Simulation summary

Calculations on CoNi4Cu5 [P-6m2] (-0.75% biaxial strain in the (0001) plane) with GGA-PBEsol (remark: doubtful) yield a unit-cell edge length a of 2.439 angstrom, a c-axis length of 20.59 angstrom, a mass per unit volume of 9.566 g/cm^3, a mean nearest-neighbour (NN) spacing of 2.439 angstrom, a shortest Co–neighbor distance in the first coordination shell of 2.439 angstrom and a maximum distance from Co to its first-shell neighbors of 2.496 angstrom.